{"compound": "tetragonal Rh4In3Ga", "space_group": "P4/mmm, tetragonal", "method": "r²SCAN", "interband ε2 (3 eV)": 11, "interband ε2 (5 eV)": 6.8}
{"compound": "monoclinic IrTeSe4", "space_group": "C2/m, monoclinic", "method": "r²SCAN+rVV10", "interband ε2 (0.5 eV)": 6.4, "interband ε2 (0.75 eV)": 12, "interband ε2 (1 eV)": 18, "interband ε2 (1.25 eV)": 20, "interband ε2 (1.5 eV)": 24, "interband ε2 (2 eV)": 24}
{"compound": "Ca3Pd2Zn3", "space_group": "Cmcm", "method": "r²SCAN", "interband ε2 (3 eV)": 5.2, "interband ε2 (5 eV)": 3.5}
{"compound": "Nb6OsPt", "space_group": "Pm-3", "method": "r²SCAN", "interband ε2 (3 eV)": 20, "interband ε2 (5 eV)": 13}
{"compound": "monoclinic Y6AsP2Se3", "space_group": "C2/m, monoclinic", "method": "r²SCAN", "interband ε2 (3 eV)": 5.4, "interband ε2 (5 eV)": 8.0}
{"compound": "monoclinic ZrAgZn", "space_group": "C2/m, monoclinic", "method": "r²SCAN", "interband ε2 (0.5 eV)": 61, "interband ε2 (0.75 eV)": 43, "interband ε2 (1 eV)": 29, "interband ε2 (1.25 eV)": 26, "interband ε2 (1.5 eV)": 26, "interband ε2 (2 eV)": 19}
{"compound": "monoclinic MgBi2", "space_group": "C2/m, monoclinic", "method": "r²SCAN+rVV10", "interband ε2 (0.5 eV)": 59, "interband ε2 (0.75 eV)": 51, "interband ε2 (1 eV)": 38, "interband ε2 (1.25 eV)": 28, "interband ε2 (1.5 eV)": 25, "interband ε2 (2 eV)": 19}
{"compound": "IrPd3Ge4", "space_group": "Pm", "method": "r²SCAN", "interband ε2 (3 eV)": 16, "interband ε2 (5 eV)": 10}
{"compound": "rhombohedral BaNiPdGa", "space_group": "R3m, rhombohedral", "method": "r²SCAN", "interband ε2 (0.5 eV)": 74, "interband ε2 (0.75 eV)": 29, "interband ε2 (1 eV)": 14, "interband ε2 (1.25 eV)": 13, "interband ε2 (1.5 eV)": 14, "interband ε2 (2 eV)": 11}
{"compound": "LaY2ScAs4", "space_group": "P2/m", "method": "r²SCAN+rVV10", "interband ε2 (3 eV)": 10, "interband ε2 (5 eV)": 9.4}
{"compound": "MgCu2Zn6", "space_group": "Immm", "method": "r²SCAN", "interband ε2 (3 eV)": 13, "interband ε2 (5 eV)": 3.4}
{"compound": "orthorhombic CoGaGe2", "space_group": "Cmcm, orthorhombic", "method": "r²SCAN", "interband ε2 (0.5 eV)": 28, "interband ε2 (0.75 eV)": 27, "interband ε2 (1 eV)": 30, "interband ε2 (1.25 eV)": 35, "interband ε2 (1.5 eV)": 37, "interband ε2 (2 eV)": 29}
{"compound": "monoclinic Ba2SnBiAs", "space_group": "P2_1/m, monoclinic", "method": "r²SCAN+rVV10", "interband ε2 (0.5 eV)": 2.9, "interband ε2 (0.75 eV)": 4.8, "interband ε2 (1 eV)": 4.3, "interband ε2 (1.25 eV)": 6.0, "interband ε2 (1.5 eV)": 6.2, "interband ε2 (2 eV)": 9.8}
{"compound": "IrZnGa4", "space_group": "I4/mcm", "method": "r²SCAN", "interband ε2 (0.5 eV)": 75, "interband ε2 (0.75 eV)": 63, "interband ε2 (1 eV)": 47, "interband ε2 (1.25 eV)": 25, "interband ε2 (1.5 eV)": 20, "interband ε2 (2 eV)": 15}
{"compound": "Ca3Ga2", "space_group": "Immm", "method": "r²SCAN", "interband ε2 (3 eV)": 5.3, "interband ε2 (5 eV)": 5.6}
{"compound": "orthorhombic ErNiGa2", "space_group": "Cmcm, orthorhombic", "method": "r²SCAN", "interband ε2 (0.5 eV)": 44, "interband ε2 (0.75 eV)": 28, "interband ε2 (1 eV)": 20, "interband ε2 (1.25 eV)": 23, "interband ε2 (1.5 eV)": 26, "interband ε2 (2 eV)": 23}